Computed values

* cubic diamond (C), cobalt substitutional, charge -1, spin 1, about C3v symmetry, nucleus: C with 4 C at 1.54 to 1.56 Å, 2.94 Å from the atom with the most spin, mean of 3 alike: DFT-HSE06 carbon-13 contact hyperfine coupling 4.80 MHz, b(¹³C) (where A∥ = a + 2b) 0.53 MHz, Voronoi atomic spin population ρ 0.011 electrons, site-projected net spin of s character (PAW sphere) 0.001 electrons, atomic p spin population ρ_p (PAW sphere) 0.006 electrons
* 4H-SiC (P63mc), interstitial Au, 4H polytype, charge 0, spin 1/2, about C1 symmetry, nucleus: C with 3 Si at 1.81 to 1.90 Å and 1 Au at 2.01 Å, 2.43 Å from the atom with the most spin: r²SCAN on HSE06 geometries (remark: this charge is never the stable one; in a test radical the isotropic part was over 25% off the all-electron value) carbon-13 contact hyperfine coupling 29.7 MHz, b(¹³C) (where A∥ = a + 2b) 7.65 MHz